First-principles data

formula	system	functional	remark	result
α-cristobalite SiO2(101) with 4.9 Q³ silanols/nm²	C atom (in C16H41N4Nb; bonded to 2 H, N and C; C-N 1.50 Å, C-C 1.51 Å) of reacted Nb(NtBu)(NEt2)3 (turned into C16H41N4Nb (with H2 from the slab, on O)), coverage = 0.61/nm2	r2SCAN ΔSCF on r2SCAN+rVV10 geometries	its lab check passed, but had no case like this; other products may be lower	C 1s core ionization energy (relative to the vacuum level of the surface with no adsorbate, calibrated using one experimental peak) 290.84 eV
0.25 ML O(hcp)/Ru(0001)-(2×2)	C atom (bonded to 3 H and Ga; C-Ga 1.97 Å; one of 2 alike) of intact adsorbed GaMe3, coverage = 0.99/nm2	r2SCAN ΔSCF on r2SCAN+rVV10 geometries	its lab check passed, but had no case like this; at best metastable, as a reacted form is lower	carbon 1s electron binding energy below the Fermi level after calibration against a single experimental peak 282.84 eV
surface-hydroxylated (0001) α-Al2O3 (areal density of bridging OH = 15.3 nm⁻²)	C atom (in C3H8HfN; bonded to 3 H and N) of the adsorbed product of the step O-H* + (O)2Hf(NEtMe)2* → (O)3Hf(NEtMe)* + HNEtMe (earlier: Hf(NEtMe)4 binds at O-H and loses NEtMe as HNEtMe, then the grafted group loses NEtMe as HNEtMe to another O-H), coverage = 0.73/nm2	r2SCAN ΔSCF on r2SCAN+rVV10 geometries	its lab check passed, but had no case like this; the product may have lower forms	C 1s core ionization energy (relative to the vacuum level of the surface with no adsorbate, calibrated using one experimental peak) 289.80 eV
bare (100)-oriented silicon surface with asymmetric dimers in a primitive (2×2) pattern	C atom (bonded to 3 H and F) of intact adsorbed CH3F, coverage = 0.85/nm2	PBEsol ΔSCF on r2SCAN+rVV10 geometries	less sure, as electrons probably drifted into a level that the hole pulls down	C 1s core ionization energy (relative to the vacuum level of the surface with no adsorbate, calibrated using one experimental peak) 292.12 eV